Calculated properties

[optB88-vdW//rev-vdW-DF2] reaction MoH2Cp2* → MoH2(Cp)* + (Cp)* on Mo(110) precovered with 11.4 NH per nm², A = 1.75 nm² (remark: the same calculation in rev-vdW-DF2 missed its lab check on clean surfaces' barriers; the clean surface was searched harder than the layer; it binds differently on the clean surface): E_TS(covered) − E_TS(clean), both relative to the gas phase = 5.11 eV
[r2SCAN+rVV10//rev-vdW-DF2] conversion of surface-bound HCOOH to surface-bound CHOH and one O adatom on Ir(111) with acac preadsorbed at an areal density of 3.1 nm⁻², 1.61 nm² cell, acac: acetylacetonate (remark: the same calculation in rev-vdW-DF2 missed its lab check on clean surfaces' barriers; the layer has a lower arrangement that the search missed; counts from the reactant's rearranged layer; the top may be too high, as its layer is in a higher form than the reactant's; the search may have missed a lower arrangement of the layer; it binds differently on the clean surface; the clean surface's cell may differ in width): E_TS(covered) − E_TS(clean), both relative to the gas phase = 0.84 eV
[r2SCAN+rVV10//rev-vdW-DF2] the reaction HCOOH* → CHOH* + O* on Ru(0001) precovered with 1.3 dmbd per nm², 1.59 nm² cell, dmbd: 2,3-dimethylbutadiene (remark: the same calculation in rev-vdW-DF2 missed its lab check on clean surfaces' barriers; the clean surface's cell may differ in width): E_TS(covered) − E_TS(clean), both relative to the gas phase = 0.11 eV
[rev-vdW-DF2] reaction SiH2Cl2* → SiH2Cl* + Cl* on Si-terminated TaSi2(10-12) precovered with 9.2 Cl per nm², A = 1.53 nm² (remark: this method missed its lab check on clean surfaces' barriers; the layer has a lower arrangement that the search missed; the surface itself rearranges; counts from the reactant's rearranged layer; the top may be too high, as its layer is in a higher form than the reactant's; may include a further rebuilding of the surface; the layer is metastable; only an estimate, as no saddle converged; it binds differently on the clean surface): E_TS(covered) − E_TS(clean), both relative to the gas phase = 3.08 eV